{"formula": "AgInO2", "sg": "P4/mmm", "xc": "SCAN", "DOS within ~0.2 eV of EF [states/eV per atom]": 0.213, "mean magnitude of the group velocity on the Fermi surface [10⁵ m/s]": 8.555}
{"formula": "Ta2Sc3", "sg": "P3m1", "xc": "PBEsol", "DOS within ~0.2 eV of EF [states/eV per atom]": 1.281}
{"formula": "Pt2VSe4Te2", "sg": "C2/m", "xc": "PBEsol", "DOS within ~0.2 eV of EF [states/eV per atom]": 0.560, "DOS spin polarization near EF [%]": 61.15, "maximum local spin moment [μ_B]": 1.481}
{"formula": "orthorhombic CrB", "case": "+0.8% biaxial strain in the (001) plane", "xc": "PBEsol", "DOS within ~0.2 eV of EF [states/eV per atom]": 0.686, "mean magnitude of the group velocity on the Fermi surface [10⁵ m/s]": 3.336, "strain energy [meV per atom]": 2.143, "average in-plane stress (tensile positive) [GPa]": 5.246}